Calculated properties

formula	system	method	remark	result
Ga-Zn-O in the amorphous phase (Ga:Zn at. ratio 2:1)	O atom (bonded to 3 Ga; 3.79 Å from the defect) at interstitial H (charge +1; as a hydroxyl; nearest metals Ga at 2.3 Å, Ga at 2.4 Å, Ga at 2.6 Å, Zn at 2.6 Å and Zn at 3.0 Å)	LAK on r²SCAN geometries	such values missed their lab check; a learned potential made the glass	oxygen-17 quadrupolar coupling C_Q 5.42 MHz
In-Zn-O in the amorphous phase (In:Zn at. ratio 1:5)	O atom (bonded to 3 In and 1 Zn; 3.67 Å from the defect) at an O vacancy holding one H (charge -1; as H on metal; the missing O was bonded to 1 In and 3 Zn; nearest metals Zn at 1.8 Å, Zn at 2.0 Å, Zn at 2.2 Å, In at 2.7 Å and Zn at 3.0 Å)	DFT-r2SCAN	such values missed their lab check; a learned potential made the glass; it may ionize in a larger cell; metals trap two of the electrons, and in HSE06 such forms are almost never as stable as charge +1; includes a lasting rearrangement of the glass	oxygen-17 quadrupolar coupling C_Q -2.26 MHz; electric field gradient asymmetry parameter 0.26
In-Ga-O in the amorphous phase (In:Ga at. ratio 1:1)	O atom (bonded to 2 In and 1 Ga; 3.78 Å from the defect) at an O vacancy (charge +2; the missing O was bonded to 3 In and 1 Ga; nearest metals In at 2.3 Å, Ga at 2.4 Å, In at 2.6 Å, In at 2.8 Å and In at 3.8 Å)	DFT-r2SCAN	such values missed their lab check; a learned potential made the glass	oxygen-17 quadrupolar coupling C_Q 5.26 MHz; electric field gradient asymmetry parameter 0.04
In-Zn-O in the amorphous phase (In:Zn at. ratio 2:1)	O atom (bonded to 3 In and 1 Zn; 3.78 Å from the defect) at interstitial H (charge -1; as H on metal; nearest metals In at 1.8 Å, In at 1.8 Å, In at 3.2 Å, In at 3.5 Å and In at 3.6 Å)	LAK on r²SCAN geometries	such values missed their lab check; a learned potential made the glass; usually not the lowest form at this charge; includes a lasting rearrangement of the glass; the sign means little, as η is near 1	oxygen-17 quadrupolar coupling C_Q 1.87 MHz